CuAl₂ in I4/mcm, V_Cu–P complex, P coordinated by 2 Cu and 8 Al by RPBE on rescaled r²SCAN geometries (remark: not checked against measurements) → vacancy trapping energy of interstitial phosphorus neglecting zero-point energy (positive when trapping is favorable) 1.08 eV, energy released when the vacancy captures an interstitial P atom (positive if exothermic, with r²SCAN zero-point correction) 1.10 eV
W in Im-3m, P trapped at a vacancy, P next to 14 W by PBEsol on rescaled r²SCAN geometries (remark: not checked against measurements) → vacancy trapping energy of interstitial phosphorus neglecting zero-point energy (positive when trapping is favorable) 7.98 eV, energy released when the vacancy captures an interstitial P atom (positive if exothermic, with r²SCAN zero-point correction) 8.05 eV